{"compound": "Tl8Si3Te4Se6", "space_group": "C2", "system": "(11-1) surface", "method": "r²SCAN+rVV10", "ionization potential (semilocal DFT) [eV]": 4.70, "EA (semi-local DFT) [eV]": 3.42}
{"compound": "Sn2Sb2O3F12(0001) surface", "space_group": "R-3c, no. 167", "method": "r²SCAN+rVV10", "ionization potential (semilocal DFT) [eV]": 10.46, "EA (semi-local DFT) [eV]": 7.46}
{"compound": "HgZn2F6(10-11) surface", "space_group": "P-31m, no. 162", "method": "r²SCAN+rVV10", "ionization potential (semilocal DFT) [eV]": 8.39, "EA (semi-local DFT) [eV]": 5.90}
{"compound": "IrB3S3(100) surface", "space_group": "Cmc2_1, no. 36", "method": "r2SCAN meta-GGA", "ionization potential (semilocal DFT) [eV]": 5.92, "EA (semi-local DFT) [eV]": 3.23}